Simulation summary

We ran HISS on a Si dangling bond (backed by three O) with added O near the interface of SiO2 on the polar faces of 4H-SiC (4.6 Å into the amorphous SiO2 from interface 1, the Si face, (0001), of 4H-SiC against SiO2) (remark: one site in one model; shallow levels aren't counted; a lower structure may be missing; the passivant also bonds to other atoms) and found that its stable charge state at the VBM of 4H-SiC is 0.00 e and its stable charge state at the CBM of 4H-SiC is -1 e.